β-Si₃N₄(0001) surface terminated with 6.0 OH nm⁻² and 6.0 NH nm⁻², reaction BuSH → SBu* + H* (by S-H scission, opening one of the surface's Si-N bonds; BuSH = butanethiol), 1.50 nm² periodic slab model
functional: r2SCAN+rVV10
remark: the slab has a lower form
H-N distance at the transition state (a bond that the reaction forms): 1.03 Å
S-Si distance at the transition state (a bond that the reaction forms): 2.99 Å
S-H distance at the transition state (a bond that the reaction breaks): 2.68 Å
N-Si distance at the transition state (a bond that the reaction breaks): 1.93 Å
lower bound on the transition state's imaginary frequency: 109 cm-1